Simulation summary

According to optB88-vdW, Zn₂Cd₃SeSTe₃ in Cm, monoclinic (remark: doubtful: it includes the strain energy of another functional's geometry) has a formation energy of -0.49 eV per atom. At the DFT-LDA level, Ge5Si3 in P-43m shows a calculated band gap of 0.30 eV. According to PET-OMAD-S (machine-learned potential), ZnBr₃ in C2, monoclinic (fixed CdBr₃ cell) has a lowest optical phonon at the zone centre (negative if imaginary) of 24.97 cm⁻¹. According to r2SCAN meta-GGA, AlVTi₂N₂ in Imm2, orthorhombic has a Drude plasma energy (mean over directions) of 2.965 eV and a resistivity times mean free path, ρλ (mean over directions) of 15.66 10⁻¹⁶ Ω m². At the DFT (PBEsol) level, Cu₂Ag in P6₃/mmc, hexagonal shows a volume of 13.3 Å³ per atom. At the PBE0 level, Al2BP3 in P3m1 (at 4.5 GPa) shows a calculated band gap of 2.31 eV. According to MS-B86bl, Cu₂FePd₃ in P4/mmm, tetragonal has a density of states within about 0.2 eV of the Fermi level of 0.412 states/eV per atom, a spin polarisation near the Fermi level of -46.93 % and a largest spin moment on one atom of 3.342 μB. According to PET-MAD-S 1.6+D3(BJ) (machine-learned potential), Mg2AsP7 in P1 has a shear modulus (Hill average) of 37.73 GPa, a Young's modulus (Hill average) of 94.23 GPa, a highest zone-centre vibration of the computed cell of 461.4 cm⁻¹, an energy of mixing from MgP4 and MgAs4 in the P21/c structure of 10.17 meV/atom, a Poisson's ratio (Hill average) of 0.249 and a longitudinal speed of sound in a polycrystal of 6.276 km/s.